Simulation summary

ZrO<sub>2</sub> (001) [P4<sub>2</sub>/nmc] covered by Cu<sub>2</sub>SnTe<sub>3</sub> (010) [Imm2], coincidence cell 3 by r2SCAN+rVV10 (remark: this method failed a lab check: work of separation) -> work of separation 0.274 J m⁻²
YZn (100) [Pm-3m]/ZnS (110) [F-43m], coincidence cell 2 by r2SCAN+rVV10 with HSE06 band edges (remark: this method failed a lab check: a barrier's change between two metals on one substrate) -> n-type Schottky barrier 0.958 eV, p-type Schottky barrier 2.45 eV
CaS (100) [Fm-3m] covered by Lu (10-10) [P6<sub>3</sub>/mmc] by r2SCAN+rVV10 (remark: this method failed a lab check: work of separation) -> work of separation 0.840 J m⁻²
MgSb<sub>2</sub>O<sub>6</sub> (100) [P4<sub>2</sub>/mnm] covered by NiSb<sub>2</sub> (101) [Pnnm] by r2SCAN+rVV10 (remark: this method failed a lab check: work of separation) -> work of separation 0.970 J m⁻²
P63/mmc Nd(0001) on P63mc AlN(0001)A, fit 2 by r2SCAN+rVV10 -> shortest interatomic distance across the interface 2.37 Å, interface dipole Δ 0.246 eV
CaSnO<sub>3</sub> (001) [Pnma] covered by Au (111) [Fm-3m], coincidence cell 2 by r2SCAN+rVV10 -> shortest interatomic distance across the interface 2.15 Å, interface dipole Δ 0.478 eV
Na<sub>2</sub>Te (111) [Fm-3m]/BaS (100) [Fm-3m] heterostructure by r2SCAN+rVV10 with HSE06 band edges -> barrier height for holes going from Na<sub>2</sub>Te to BaS 0.654 eV, barrier height for electrons going from BaS to Na<sub>2</sub>Te 0.309 eV
GaP (111)B [F-43m] covered by AlP (111)A [F-43m], coincidence cell 3 by r2SCAN+rVV10 -> work of separation 3.03 J m⁻², shortest interatomic distance across the interface 2.35 Å, interface dipole Δ -0.628 eV
Rb<sub>2</sub>PtC<sub>2</sub> (10-10) [P-3m1] covered by LiPd (10-11) [P-6m2] by r2SCAN+rVV10 -> shortest interatomic distance across the interface 2.06 Å, interface dipole Δ 2.98 eV
P63/mmc V2AlC(0001) on Fm-3m LiF(100) by r2SCAN+rVV10 (remark: this method failed a lab check: work of separation) -> work of separation 0.314 J m⁻²
trigonal TlInTeO<sub>6</sub> in P321, carriers: electrons by HSE06 with spin-orbit coupling where it matters, at 300 K -> conduction-band DOS effective mass from HSE06 0.21 m_0
SrBi<sub>2</sub>Ta<sub>2</sub>O<sub>9</sub> (100) [Cmc2<sub>1</sub>] covered by CaO (100) [Fm-3m] by r2SCAN+rVV10 -> shortest interatomic distance across the interface 2.17 Å, interface dipole Δ -3.26 eV
Fm-3m PbS(111) on P-62m CaAgP(10-10) by r2SCAN+rVV10 -> work of separation 1.49 J m⁻², shortest interatomic distance across the interface 2.81 Å, interface dipole Δ 0.320 eV
InP (110) [F-43m] covered by AgInS<sub>2</sub> (101) [I-42d] by r2SCAN+rVV10 -> work of separation 0.797 J m⁻², shortest interatomic distance across the interface 2.14 Å, interface dipole Δ 0.519 eV
F-43m ZnSe(100) on P-3m1 SrMg2Bi2(0001) by r2SCAN+rVV10 -> work of separation 0.825 J m⁻², shortest interatomic distance across the interface 2.61 Å, interface dipole Δ 0.678 eV
NaBeAs in P63/mmc by r²SCAN -> calculated density 3.17 g/cm³, cohesive energy of the solid 3.12 eV per atom [observed: density 3.16 g/cm³ (Ni2In type, directly measured density)]
AuCu/a-SiO<sub>2</sub> stack by r2SCAN with HSE06 band edges (remark: a learned potential made the glass; doubtful) -> p-type Schottky barrier 4.74 eV
Bi<sub>2</sub>Se<sub>3</sub>/SiH heterobilayer by r2SCAN+rVV10 with HSE06 band edges (remark: this method failed a lab check: barrier for holes) -> barrier height for holes going from SiH to Bi<sub>2</sub>Se<sub>3</sub> 0.768 eV
orthorhombic Sc<sub>3</sub>P (scandium phosphide) in Cmcm, (130) facet by GGA-PBEsol -> vacuum work function 3.49 eV
ZnP<sub>2</sub> (001) [P4<sub>3</sub>2<sub>1</sub>2] covered by KI (100) [Fm-3m] by r2SCAN+rVV10 -> work of separation 0.471 J m⁻², shortest interatomic distance across the interface 2.95 Å, interface dipole Δ -1.65 eV
SrHfO<sub>3</sub> (001) [Pnma] covered by FeCo (110) [Pm-3m] by r2SCAN+rVV10 (remark: this method failed a lab check: work of separation) -> work of separation 1.60 J m⁻²
PbF<sub>4</sub> (001) [I4/mmm] covered by WN (10-10) [P-6m2] by r2SCAN+rVV10 (remark: this method failed a lab check: work of separation) -> work of separation 2.15 J m⁻²
trigonal Ta<sub>7</sub>C<sub>3</sub> (tantalum carbide) in P-3m1 by r²SCAN -> magnetization M 0.00 μB per atom
AlN (10-10) [P6<sub>3</sub>mc] covered by Y<sub>3</sub>Ge<sub>4</sub> (001) [Cmcm], coincidence cell 2 by r2SCAN+rVV10 -> shortest interatomic distance across the interface 1.98 Å, interface dipole Δ 0.296 eV
amorphous Y0.6Al0.4O1.5 on 4H-SiC by r2SCAN with hybrid band edges (remark: a learned potential made the glass) -> valence band offset (barrier for holes) 2.31 eV
Au (001) coating on Sr-terminated SrHfO<sub>3</sub> (101) (orthorhombic perovskite structure) by r2SCAN+rVV10 (remark: this method failed a lab check: a work of adhesion's change between two substrates) -> work of separation 0.920 J m⁻², work of adhesion (lesser of the work of separation and twice the metal surface energy) 0.924 J m⁻², θ<sub>c</sub> 110 °
Ni (111) coating on ZrO<sub>2</sub> (001) (tetragonal zirconia structure) by r2SCAN+rVV10 (remark: this method failed a lab check: a work of adhesion's change between two substrates) -> work of separation 1.44 J m⁻², work of adhesion (lesser of the work of separation and twice the metal surface energy) 1.44 J m⁻², θ<sub>c</sub> 115 ° [observed: Ni on ZrO2: work of adhesion 0.9 J/m² (liquid metal)]
Pna21 BiInO3(100) on F-43m CdTe(110) by r2SCAN+rVV10 -> work of separation 0.459 J m⁻², shortest interatomic distance across the interface 2.21 Å, interface dipole Δ -0.356 eV
CaS (100) [Fm-3m]/K<sub>2</sub>MgH<sub>4</sub> (001) [I4/mmm] heterostructure by r2SCAN+rVV10 with HSE06 band edges -> barrier height for holes going from CaS to K<sub>2</sub>MgH<sub>4</sub> 0.286 eV, barrier height for electrons going from K<sub>2</sub>MgH<sub>4</sub> to CaS -0.922 eV
Sb<sub>2</sub>S<sub>3</sub> (100) [Pnma] covered by LiBr (100) [Fm-3m] by r2SCAN+rVV10 -> work of separation 0.247 J m⁻², shortest interatomic distance across the interface 2.66 Å, interface dipole Δ 0.222 eV
SrSnO<sub>3</sub> (001) [Pnma] covered by NiAl (110) [Pm-3m] by r2SCAN+rVV10 -> shortest interatomic distance across the interface 1.84 Å, interface dipole Δ 1.16 eV
NaF (100) [Fm-3m]/SrF<sub>2</sub> (110) [Fm-3m] heterostructure by r2SCAN+rVV10 with HSE06 band edges -> barrier height for holes going from NaF to SrF<sub>2</sub> 0.185 eV, barrier height for electrons going from SrF<sub>2</sub> to NaF -0.0501 eV